r2SCAN+rVV10 predicts that the reaction O-Mn(C5H5)* + HCOOH → O-Mn(O2CH)* + CpH (co-reactant's ligand exchange; following O-H* + MnCp2 → O-Mn(C5H5)* + CpH; the grafted Mn is bonded to one O and one OH of the surface) on α-cristobalite SiO2(101) with single silanols (one OH per surface Si) at 4.9 per nm² (surface cell area 1.63 nm²) (remark: this method missed its lab check on barriers; the reference surface isn't in its lowest form; the reference surface relaxed to a lower form; the surface rearranged as it relaxed) has a ΔE‡ (from the adsorbed state) of 0.41 eV, an E_TS relative to separated reactants of -0.64 eV, an E_a,rev (from adsorbed products) of 0.57 eV and an overall energy barrier including desorption (largest rise from any state to a later one) of 0.73 eV.